{"formula": "In2YAlN4", "sg": "Cm", "xc": "GGA-PBE", "electron band mass [m_e]": 0.14}
{"formula": "ScPb2NbO6", "sg": "P4/mmm", "xc": "GGA-PBEsol", "remark": "doubtful", "electron band mass [m_e]": 0.43}
{"formula": "defect chalcopyrite ZnGa2Se4", "sg": "I-4", "case": "under +2.25% shear between [110] and [001]", "xc": "optB88-vdW", "electron band mass [m_e]": 0.12}
{"formula": "Hf3ZrS6Se2", "sg": "Pm", "case": "+3% biaxial strain parallel to (001)", "xc": "optB86b-vdW", "electron band mass [m_e]": 0.59}
{"formula": "In2ClBr", "sg": "P4/mmm", "xc": "WC", "remark": "doubtful", "electron band mass [m_e]": 0.17}
{"formula": "Li3Sb", "sg": "Fm-3m", "case": "+1.2% biaxial strain in the (111) plane", "xc": "GGA-PBE", "electron band mass [m_e]": 0.36}
{"formula": "Sb3AsSe3", "sg": "R3m", "case": "uniaxial strain ∥ [1-100]: -2.4%", "xc": "PBE+D3(BJ)", "remark": "doubtful", "electron band mass [m_e]": 1.35}
{"formula": "GeSi2", "sg": "C2/m", "case": "uniaxial strain ∥ [100]: -1.5%", "xc": "DFT-LDA", "remark": "doubtful: the gap is so narrow that the bands may be inverted", "electron band mass [m_e]": 0.27}
{"formula": "InGaC3N6", "sg": "R3c", "xc": "GGA-PBEsol", "electron band mass [m_e]": 0.89}
{"formula": "SnSi4Ge5", "sg": "I-4", "xc": "r2SCAN meta-GGA", "remark": "doubtful", "electron band mass [m_e]": 0.26}
{"formula": "AgAlTe2", "sg": "I-42d", "case": "+1.6% biaxial strain parallel to (001)", "xc": "rev-vdW-DF2", "electron band mass [m_e]": 0.10}
{"formula": "Ba2SrZr3O9", "sg": "Amm2", "xc": "r2SCAN meta-GGA", "electron band mass [m_e]": 0.54}